DFT results

gaseous Co(OAc)⁻, quartet, rearranged, anion of: (acetato)cobalt | ωB97X-D3(BJ) | shortest d(Co–O): 2.003 Å
gaseous CoO(OH)2, name: dihydroxooxocobalt | ωB97X-D3(BJ) | shortest distance from the central cobalt atom to a ligand oxygen atom: 1.577 Å | longest center-to-ligand Co–O distance: 1.731 Å | narrowest O–Co–O angle: 107 deg | largest O–Co–O bond angle: 145 deg